amorphous SiO₂ surface with an OH density of 4.1 nm⁻², bis(ethylcyclopentadienyl)ruthenium adsorbed on a full inhibitor layer of (dimethylamino)trimethylsilane (bound by SiMe3(NMe2) + H* → SiC3H9* + C2H7N; 2.8 per nm²), 1.45 nm² supercell
functional: rev-vdW-DF2//r2SCAN+rVV10
remark: not checked against measurements; one patch of a glass that a learned potential made; the slab has a lower form
E_ads of the molecule (negative = bound): -0.56 eV